Computed values

We ran rev-vdW-DF2 on solid Y(thd)3(C7H10N2) (C7H10N2 has SMILES CN(C)c1ccncc1) (molecular crystal, space group P21, 2 formula units per primitive cell, hypothetical crystal structure derived from that of the Tb analogue) and found that its mass per unit volume is 1.229 g/cc and its length of the crystallographic unique axis is 18.766 Å.